First-principles data

Q: What does B2GP-PLYP-D3(BJ)//ωB97X-D3(BJ) give for gaseous PtMe3(NH2) (name: amidotrimethylplatinum) (remark: not checked against measurements; an electronic state is unsure; lacks the spin-orbit correction)?
A: The anion vertical detachment energy is 3.15 eV.

Q: What does PBE0-D3(BJ)//ωB97X-D3(BJ) give for gaseous Mo(NH3) (name: amminemolybdenum) (remark: not checked against measurements)?
A: The anion vertical detachment energy (the anion is in loosely held pieces) is 0.54 eV.

Task: estimate the B2GP-PLYP-D3(BJ)//ωB97X-D3(BJ) result for gaseous CuCl(NMe3) (name: chloro(trimethylamine)copper) (remark: not checked against measurements; the ion is at best metastable).
Answer: anion vertical detachment energy (the anion is in loosely held pieces) 1.60 eV

Task: estimate the ωB97M-V//ωB97X-D3(BJ) result for gaseous RhCp(CO)(thf) (name: carbonyl(cyclopentadienyl)(tetrahydrofuran)rhodium) (remark: not checked against measurements; spin-contaminated; lacks the spin-orbit correction).
Answer: anion vertical detachment energy (the anion is in loosely held pieces) 2.06 eV